Compound	Symmetry	System	Theory	Result
SrCaHfIrO6	I-4, No. 82	under uniaxial strain of +1.5% in the [100] direction	MACE-MPA-0 (machine-learned potential)	total energy per atom referenced to zero strain 1.309 meV atom⁻¹; uniaxial normal stress (compression negative) 2.191 GPa
In5Sb4Bi	R3m, No. 160	under biaxial strain of +0.8% in the (0001) plane	PBE+D3(BJ)	total energy per atom referenced to zero strain 1.433 meV atom⁻¹; mean biaxial stress (tension positive) 0.648 GPa
LaScBiAlO6	R3, No. 146	applied [11-20]–[1-100] shear of +5.4%	PET-OMAD-S (machine-learned potential)	total energy per atom referenced to zero strain 7.574 meV atom⁻¹; shearing stress 3.351 GPa
Al2Cu	P-3m1, No. 164	under biaxial strain of +1.5% in the (11-20) plane	PET-OMat-S (machine-learned potential)	total energy per atom referenced to zero strain 3.365 meV atom⁻¹; mean biaxial stress (tension positive) 2.578 GPa
VW	I41/amd	-4.5% biaxial strain in the (001) plane	PET-MAD-S 1.6 (machine-learned potential)	total energy per atom referenced to zero strain 69.81 meV atom⁻¹; mean biaxial stress (tension positive) -18.69 GPa
sphalerite (ZnS)	-	under biaxial strain of -2% in the (001) plane	DFT-LDA	total energy per atom referenced to zero strain 5.153 meV atom⁻¹; mean biaxial stress (tension positive) -2.144 GPa
Ga5AlAs6	Cm	+0.5% biaxial strain in the (001) plane	GGA-PBE	total energy per atom referenced to zero strain 0.440 meV atom⁻¹; mean biaxial stress (tension positive) 0.605 GPa
Ga4TeSe3	P-3m1, No. 164	applied [11-20]–[0001] shear of +6.75%	r²SCAN+D3(BJ)	total energy per atom referenced to zero strain 2.716 meV atom⁻¹; shearing stress 0.389 GPa
Hf3TiO8	I-42m	+2.4% uniaxial strain along [110], other dimensions held	PET-MAD-S 1.6 (machine-learned potential)	total energy per atom referenced to zero strain 5.804 meV atom⁻¹; uniaxial normal stress (compression negative) 7.016 GPa
InTe	I4/mcm, No. 140	under biaxial strain of +3% in the (001) plane	r²SCAN	total energy per atom referenced to zero strain 7.372 meV atom⁻¹; mean biaxial stress (tension positive) 1.114 GPa
wurtzite AlN	P63mc	+0.75% biaxial strain in the (0001) plane	PET-MAD-S 1.6 (machine-learned potential)	total energy per atom referenced to zero strain 1.681 meV atom⁻¹; mean biaxial stress (tension positive) 3.317 GPa
Li2TaNbO6	R3	-2.25% biaxial strain in the (11-20) plane	GGA-PBEsol	total energy per atom referenced to zero strain 10.12 meV atom⁻¹; mean biaxial stress (tension positive) -6.707 GPa